PBEsol ΔSCF on r²SCAN+rVV10 geometries gives a surface Al atom (bonded to 3 O, and to F of the adsorbate; 0.3 Å above the adsorbate-free surface's top heavy atom) beside intact adsorbed MoF6 on bare α-Al2O3(0001) (coverage 0.73 per nm²) (remark: its lab check passed, but had no case like this; partly dissociated, with a bond stretched by over 18%; at best metastable, as a reacted form is lower; a bond of the surface opens) an Al 2p3/2 chemical shift referenced to the substrate's own Al 2p3/2 line of 0.06 eV.